Calculated properties

## aluminum nitride (AlN) in P63mc, interstitial O at the threading screw (c-type) dislocation, b = [0001], line direction [0001], lowest-energy core found, one defect every 10.0 Å along the line
r2SCAN meta-GGA results
nearest-neighbour distance of O in the bulk, charge state 0: 1.47 Å
q_Löwdin(O), bulk, defect charge 0: -0.52 e
V_rel in bulk (charge state 0): 9.0 Å3